Formula  Space group  System  Theory  Result
Ti$_2$Ni$_3$Si$_4$  P-3m1  -  r2SCAN  DOS near E$_F$ (about ±0.2 eV) 0.399 states/eV per atom
Sn$_2$MnTe$_4$(1 0 0)  C2/m  13.5 Å film  HSEsol  DOS near E$_F$ (about ±0.2 eV) 0.299 states/eV per atom; degree of spin polarisation around E$_F$ 22.12 %; maximum site-projected spin moment 4.309 Bohr magnetons
Ba$_2$Pt$_3$Zn$_6$(10-10)  P-62m  13.5 Å film  HSE06  DOS near E$_F$ (about ±0.2 eV) 0.353 states/eV per atom
Mg$_2$Au$_3$Cu(0 1 0)  Cmmm  6.7 Å film  WC  DOS near E$_F$ (about ±0.2 eV) 0.364 states/eV per atom
Mg$_2$Pd$_3$Sb(10-10)  P-3m1  11.7 Å film  LDA  DOS near E$_F$ (about ±0.2 eV) 0.401 states/eV per atom
Ni$_4$Si  I4/m  -  WC  DOS near E$_F$ (about ±0.2 eV) 1.113 states/eV per atom
SrPd$_4$In$_6$(1 0 0)  I-42m  10.5 Å film  PBEsol  DOS near E$_F$ (about ±0.2 eV) 0.575 states/eV per atom
LaZn$_2$As$_2$(10-11)  P-3m1  9.7 Å film  PBEsol  DOS near E$_F$ (about ±0.2 eV) 0.418 states/eV per atom
TmPd2Si2  I4/mmm, no. 139  -  r2SCAN  DOS near E$_F$ (about ±0.2 eV) 1.787 states/eV per atom; degree of spin polarisation around E$_F$ -71.48 %; maximum site-projected spin moment 1.560 Bohr magnetons
BaMg2AuSi  I4mm  -  r2SCAN  DOS near E$_F$ (about ±0.2 eV) 0.380 states/eV per atom
MnFe$_2$Co$_8$Ni(0 1 0)  Cmm2  10.5 Å film  HSE12  DOS near E$_F$ (about ±0.2 eV) 0.177 states/eV per atom; degree of spin polarisation around E$_F$ 11.30 %; maximum site-projected spin moment 3.838 Bohr magnetons
V$_3$W$_2$Mo$_3$  Immm  -  PBEsol  DOS near E$_F$ (about ±0.2 eV) 0.536 states/eV per atom; Hill shear modulus 103.5 GPa; VRH Young's modulus 274.4 GPa; Poisson's ratio (Hill) 0.326; polycrystalline P-wave velocity 5.875 km s⁻¹; S-wave velocity of the polycrystalline material 2.988 km s⁻¹